With r2SCAN, we obtain for an O atom (bonded to 1 In and 2 Ga; 3.71 Å from the defect) at interstitial H (charge +1; as a hydroxyl; nearest metals Zn at 2.5 Å, In at 2.7 Å, Ga at 3.2 Å, Ga at 3.4 Å and Zn at 3.5 Å) in reduced-density amorphous InGaZnO₄ (ρ = 5.24 g cm⁻³) (remark: not checked against measurements; a learned potential made the glass; without the cell's charged background, about 0.2 eV higher per unit of positive charge; with the core hole its sign may differ) an initial-state contribution to the O 1s binding energy shift from the average over O atoms in the defect-free film of 0.47 eV and an initial-state ΔBE(O 1s) vs. the same atom without the defect of 0.07 eV.